Computed values

Q: What does DFT-HSE06 give for Sn2ZrS3Te3 in P3m1, No. 156 (under uniaxial strain of +1.6% in the [11-20] direction, other dimensions fixed)?
A: The D(E) averaged from about 0.2 eV below to about 0.2 eV above EF is 0.134 states/eV per atom.

Task: estimate the DFT-r2SCAN result for Ag4SiGeSe2Te4 in Cm.
Answer: cell volume per atom 28.9 Å³/atom